DFT results

With r2SCAN+rVV10//rev-vdW-DF2, we obtain for Al(CH₃)₂I* → Al(CH₃)I* + CH₃* on Mo(111) (remark: the same calculation in rev-vdW-DF2 missed its lab check) an activation barrier from the adsorbed reactant of 0.49 eV and an energy of the transition state relative to the gas-phase reactant of -3.53 eV.
Calculations on an O atom (bonded to 1 Ga and 2 Zn at 1.80 to 1.89 Å) in amorphous In-Ga-Zn oxide (In:Ga:Zn = 3:1:2) (defect-free, quenched sample 6) with HSE06 on r2SCAN geometries (remark: such values missed their lab check; a learned potential made the glass) yield a quadrupole coupling C_Q of ¹⁷O of 4.98 MHz.
With HSE06, we obtain for substitutional antimony on the nitrogen site (Sb(N)) in beta-Si₃N₄ (at the N site with 3 Si neighbors (average distance 1.74 Å), spin moment 1 μB in the +1 charge state and 0 μB in the 0 charge state) (remark: it has rearranged away from the named sites; one charge is never the lowest (negative U); such barriers missed their lab check, and real ones can be far lower) a Marcus capture barrier (electron capture at charge +1) of 1.59 eV, a classical capture barrier from the configuration-coordinate curves (hole capture at charge 0) of 0.18 eV and a Marcus capture barrier (hole capture at charge 0) of 0.08 eV.
With r2SCAN molecular dynamics, we obtain for one impact of a neutral 8 eV He atom on bare W(100) slab (normally incident, aimed 1.63 Å from a top-layer W atom and 1.06 Å from one 1.5 Å deep, substrate temperature 0 K, depths relative to the highest substrate atom, negative above it) (remark: one trajectory, not a mean) a kinetic energy of the slab (at 23.4 fs) of 0.14 eV, a kinetic energy of the slab (at 26.6 fs) of 0.31 eV, a kinetic energy of the slab (at 39.5 fs) of 0.72 eV, a kinetic energy of the slab (at 48.3 fs) of 0.70 eV, a kinetic energy of the slab (at 52 fs) of 0.63 eV and a kinetic energy of the slab (at 59.2 fs) of 0.47 eV.
With ωB97M-V with measured sublimation enthalpies, we obtain for the reaction Ru(C6H6)(tmm)(g) + 4 O2(g) → Ru(s) + C6H6(g) + 4 CO2(g) + 3 H2(g) (tmm: trimethylenemethane) (remark: this method missed its lab check) a reaction enthalpy at 298 K of -18.55 eV.
Calculations on wurtzite AlN with La on 16.7% of the cation sites ((0001) film at +2% biaxial strain, one quasi-random Al40La8N48 cell) with r2SCAN+rVV10 yield a density of 4.076 g/cm³, an effective polar phonon frequency (perpendicular to c) of 498 cm-1 and an effective polar phonon frequency (along c) of 465 cm-1.
With rev-vdW-DF2, we obtain for Mo-substitutional Sn in freestanding ML 2H-MoSe₂ (remark: such values missed their lab check) a transition level above valence band (+1/0) of 0.05 eV, a transition level below conduction band (+1/0) of 1.44 eV, a transition level relative to the vacuum level (+1/0) of -5.48 eV, a transition level above valence band (0/-1) of 0.78 eV, a transition level below conduction band (0/-1) of 0.71 eV and a transition level relative to the vacuum level (0/-1) of -4.75 eV.
With r2SCAN on HSE06 geometries, we obtain for a defect pair of substitutional aluminum on the silicon site and hydrogen in an interstitial position (Al(Si)–Hᵢ) in sinoite (Si₂N₂O) (charge +1, spin 1/2, about C1 symmetry, nucleus: Al with 1 O at 1.68 Å and 3 N at 1.78 to 1.93 Å, part of the defect, 1.88 Å from the atom with the most spin) (remark: the sign means little, as η is near 1) a quadrupole coupling eQVzz/h of ²⁷Al of -11.6 MHz.
With HSE06 + Boltzmann transport with a constant mean free path, we obtain for buckhornite (Pb₂BiAuTe₂S₃) (crystal structure from r2SCAN, cell edges a, c, b in order of increasing length) (remark: the same calculation in r2SCAN missed its lab check; without dispersion, so weakly bound layers or chains may lie too far apart; so anisotropic that a polycrystal's value can lie far from the mean; numerically unsure, as it hardly conducts in one direction) an ordinary weak-field Hall coefficient at 295 K (negative if electron-like) (field along a) of 3.88 ×10⁻¹⁰ m³/C, an ordinary weak-field Hall coefficient at 295 K (negative if electron-like) (field along b) of 20.6 ×10⁻¹⁰ m³/C, an ordinary weak-field Hall coefficient at 295 K (negative if electron-like) (field along c) of -24.9 ×10⁻¹⁰ m³/C and an ordinary weak-field Hall coefficient at 295 K (negative if electron-like) (averaged over directions) of -0.145 ×10⁻¹⁰ m³/C.
With HSE06, we obtain for Pt on Ga's site in CuAu-I ordered InGaAs2 (P-4m2) (net spin 0 μB at charge +1 and 1 μB at charge 0) (remark: the spin is unsure) a transition level above valence band (+1/0) of 0.16 eV and a transition level below conduction band (+1/0) of 0.47 eV.
Calculations on the etch step (*O)2SiF2 + HF(g) + NH3(g) → (*O)SiF3 + *OH + NH3(g) (HF breaking the Si-O back bond, with NH3 as the proton's relay; once the site has reacted with 1 HF) on OH-covered amorphous SiO₂ (4.1 nm⁻²) (initial bond lengths at one Si site: Si–F 1.57 and 1.57 Å, Si–O 1.61 and 1.61 Å, cell area 1.45 nm²) with r2SCAN+rVV10 (remark: one patch of a glass that a learned potential made; one site of one small amorphous model; the surface is metastable, as it has a lower form) yield a length of the new Si-F bond in the product of 1.56 Å and a length of the new O-H bond in the product of 0.96 Å.
Calculations on monoclinic P21/c HfO₂ with 3.12% cation-site Sr doping and 1.56% of O sites vacant for charge compensation (coherent with the (001) plane of the polar phase at +3% biaxial strain, in its own most stable orientation, one SQS supercell (Hf₃₁SrO₆₃)) with r2SCAN+rVV10 (remark: not checked against measurements) yield a shortest edge of the pseudocubic cell of 5.090 Å, a middle edge of the pseudocubic cell of 5.173 Å and a longest edge of the pseudocubic cell of 5.401 Å.
Calculations on an O atom (of a hydroxyl; neighbours Zn at 2.08 Å (which has 5 O), Zn at 2.15 Å (5 O), In at 2.32 Å (6 O); H at 0.966 Å; 0.97 Å from the defect) at interstitial H (charge +1; as a hydroxyl; nearest metals Zn at 2.5 Å, Zn at 2.5 Å, Zn at 2.5 Å, In at 2.6 Å and Zn at 3.1 Å) in amorphous In-Ga-Zn oxide (In:Ga:Zn = 1:3:6) with r2SCAN with half a core hole (remark: such values missed their lab check; a learned potential made the glass) yield a shift of the onset of the O K-edge absorption (relative to the same atom without the defect) of 1.98 eV and a shift of the centroid of the O K-edge absorption (relative to the same atom without the defect) of 1.37 eV.
With PBEsol on r2SCAN+rVV10 geometries, we obtain for Al substituting for Hf paired with an O vacancy at the 180° domain wall on (010) in polar orthorhombic (Pca2₁) Hf₀.₅Zr₀.₅O₂ (wall retaining the tetragonal pattern and polar-layer alignment and moving with O kept inside its cation tetrahedron, layer-by-layer cation order along [001], q = +1, defect at reduced coordinates (0, 0, 0) and (0.25, -0.25, -0.25) of the nonpolar parent structure, 3-fold oxygen site, 53 Å² of wall per defect) (remark: not checked against measurements; the wall slides freely from some places; uncorrected for its images' field, which can attract the wall) a highest overall climb for the wall to pass the defect (easier direction) of 0.365 eV and a highest overall climb for the wall to pass the defect (harder direction) of 0.437 eV.
Calculations on the gas-phase reaction ReI2 → ReI + I with r2SCAN-D4//PBE0-D3(BJ) (remark: a ground state's spin is unsure) yield a bond dissociation enthalpy at 298 K of 327.3 kJ/mol.
With LAK on r2SCAN geometries, we obtain for an H atom (of a hydroxyl; nearest O at 0.992 and 1.68 Å; its O has Ga at 1.85 Å (which has 4 O), In at 2.14 Å (3 O)) at interstitial H (charge -1; as a hydroxyl; nearest metals Ga at 2.3 Å, In at 2.5 Å, In at 2.8 Å, In at 3.1 Å and In at 3.4 Å) in amorphous In-Ga mixed oxide with a molar In-to-Ga ratio of 1:1 (remark: such values missed their lab check, which had only other elements; a learned potential made the glass; metals trap two of the electrons, and in HSE06 such forms are almost never as stable as charge +1; includes a lasting rearrangement of the glass) a quadrupole coupling C_Q of ²H of 0.205 MHz and a field-gradient asymmetry η of 0.16.
With CCSD(T)//ωB97X-D3(BJ), we obtain for the ZnH⁺ + SiH₃ + 2e⁻ channel in electron ionization of gas-phase ZnH(SiH₃) (remark: not checked against measurements) a thermochemical threshold energy at 0 K of 10.80 eV.
Calculations on the reaction between surface-bound NH₃ and one bromine adatom that leaves NH₂ and HBr adsorbed on the Si-terminated (101̄1) face of hexagonal MoSi₂ with rev-vdW-DF2 yield a N-H distance in the transition state (breaking bond) of 1.55 Å, a H-Br distance in the transition state (forming bond) of 1.57 Å, a magnitude of the transition state's imaginary frequency (rigid slab) of 400 cm-1, a net Bader charge on the adsorbate in the transition state of -0.72 e and a zero-point correction to the forward barrier of -0.19 eV.
Calculations on the reaction O-H* + MoCp2H2 → O-MoH2(C5H5)* + CpH (MoCp2H2 = bis(cyclopentadienyl)dihydridomolybdenum) at a full inhibitor layer of aniline (bound by aniline + OH* → C6H6N* + H2O; 4.5 per nm²) on amorphous Al₂O₃ with 7.2×10¹⁴ OH/cm² (1.11 nm² surface unit cell, gas-phase pressure of 10 Pa) with transition-state theory on optB88-vdW//r2SCAN+rVV10 (remark: not checked against measurements; from a constrained structure, not a true saddle; one patch of a glass that a learned potential made; the slab has a lower form; with estimated vibrations) yield a log10 of the rate constant of the reaction from the adsorbed state in s⁻¹ (250 °C) of -62.6.
Calculations on an isolated As⁰–Ir⁰ atom pair (head-on approach along the lowest potential curve found, at the stated c.m. energy) with scalar-relativistic CCSD(T) (remark: not checked against measurements; lacks spin-orbit coupling, which matters here) yield a distance of closest approach (at 1 eV) of 1.719 Å, a distance of closest approach (at 3 eV) of 1.668 Å, a distance of closest approach (at 10 eV) of 1.550 Å, a distance of closest approach (at 30 eV) of 1.379 Å, a distance of closest approach (at 100 eV) of 1.145 Å and a distance of closest approach (at 300 eV) of 0.913 Å.
With RPBE ΔSCF on r2SCAN+rVV10 geometries, we obtain for an N atom (bonded to 2 C and Hf, and to Ir of the surface; one of 2 alike) of intact adsorbed Hf(NMe2)4 on clean (111) surface of iridium (at a coverage of 0.98/nm²) (remark: not checked against measurements) a core-level N 1s binding-energy shift (relative to N bonded to 2 C and Hf in gaseous Hf(NMe2)4, after adding the adsorbate-free surface's work function) of 0.49 eV.
With transition-state theory on rev-vdW-DF2//r2SCAN+rVV10, we obtain for (2,4-dimethylpentadienyl)(ethylcyclopentadienyl)ruthenium adsorbed on AlN(0001), with NH2 on three in four of the top Al atoms and NH3 on the rest (1.00 nm² cell) (remark: not checked against measurements; crowded by its periodic images; the polar slab has an unscreened field) a Arrhenius activation energy of molecular desorption (250 °C) of 0.58 eV, a log10 of the rate constant of molecular desorption in s⁻¹ (150 °C) of 10.8, a log10 of the rate constant of molecular desorption in s⁻¹ (250 °C) of 12.1 and a log10 of the rate constant of molecular desorption in s⁻¹ (350 °C) of 13.0.
With r2SCAN+rVV10 on rescaled r2SCAN geometries, we obtain for the bound H–vacancy pair, with the vacancy on the Os site, in OsAl (No. 221) (H coordinated by 1 Os and 4 Al) (remark: not checked against measurements) a binding energy of interstitial H to the vacancy (positive if they attract, without zero-point energy) of 0.82 eV and a binding energy of interstitial H to the vacancy (positive if they attract, with zero-point energy from r2SCAN) of 0.87 eV.
Calculations on an O vacancy with added F near the interface of amorphous Al2O3 on bixbyite In2O3(001) (5.2 Å into the amorphous Al2O3 from interface 1) with HISS (remark: one site in one model; a nearby site is lower; a lower state of another sort isn't counted; a lower structure may be missing; includes a wider rearrangement of the stack; not checked against measurements) yield a binding energy (positive if bound) relative to a free F atom (Fermi level at the VBM of bixbyite In2O3) of 4.70 eV and a binding energy (positive if bound) relative to a free F atom (Fermi level at mid-gap of bixbyite In2O3) of 6.47 eV.